| formula | case | theory | remark | shortest bond length Mg-O [Å] | longest bond length Mg-O [Å] | bond length Mg-Cl (to the adsorbate) [Å] |
|---|---|---|---|---|---|---|
| pristine MgO(100) | surface Mg atom (bonded to 5 O, and to Cl of the adsorbate; 0.2 Å above the adsorbate-free surface's top heavy atom) beside reacted HCl (split into Cl (on Mg) and H (on O)), 0.71 nm⁻² coverage | r2SCAN+rVV10 | other products may be lower | 2.01 | 2.35 | 2.48 |